Simulation summary

PBEsol gives GeSi5 in Imm2, #44 (at p = 4 GPa) (remark: without LO-TO splitting) an ω_max(Γ) of 522 cm⁻¹.

PBEsol gives Ba3SrSn2Te6 in Cm, #8 a cell volume per atom of 37.4 A^3/atom.

PBEsol+DMFT predicts that NiAu5Sn6 in R-3 has a calculated bandgap of 0.00 eV.

PBEsol gives TiFe2Cr in P4/mmm an elastic modulus C12 of 157.9 GPa, an elastic modulus C13 of 194.5 GPa, an elastic modulus C33 of 269.9 GPa, an elastic modulus C44 of 83.73 GPa, a maximum spin magnetic moment on a single atom of 0.833 μ_B and a Poisson's ratio from the Hill-averaged bulk and shear moduli of 0.356.

PBEsol gives CaLaZn in I4mm, #107 a direction-averaged resistivity scaling figure of merit (ρ0λ) of 23.22 10⁻¹⁶ Ω m², a resistivity–mean free path product in the basal plane of 16.18 10⁻¹⁶ Ω m², a ρ × λ parallel to the c axis of 179.3 10⁻¹⁶ Ω m², a Poisson's ratio from the Hill-averaged bulk and shear moduli of 0.231, an aggregate compressional wave velocity VP of 3.608 km s⁻¹ and a transverse elastic wave velocity in the polycrystal of 2.135 km s⁻¹.

HSE06 predicts that TaNi5Al4 in P4/mmm (remark: without LO-TO splitting) has an ω_max(Γ) of 338 cm⁻¹.

LDA predicts that MgFeNi2C in P4/mmm, #123 (-1.5% uniaxial deformation along [100], cell otherwise fixed) has a D(E) averaged from about 0.2 eV below to about 0.2 eV above EF of 0.580 states/eV per atom and a maximum spin magnetic moment on a single atom of 0.000 μ_B.

PBEsol predicts that Lu2MoO6 in I-42m, #121 has an average electron effective mass of 2.48 mₑ.